Crystal; System; Functional; Remark; Isotropic ¹⁷O hyperfine coupling a [MHz]; Axial ¹⁷O hyperfine coupling b (A∥ = a + 2b) [MHz]; Quadrupole coupling eQVzz/h of ¹⁷O [MHz]; Net spin on the atom (in its Voronoi cell) [electrons]
alpha-quartz silica; Hf–vacancy complex (Hf_Si–V_O), charge +1, spin 1/2, about C1 symmetry, nucleus: O with 1 Si at 1.62 Å and 1 Hf at 1.88 Å, 4.02 Å from the atom with the most spin; PBEsol on HSE06 geometries; this charge is never the stable one; -4.59; -0.54; -2.99; 0.003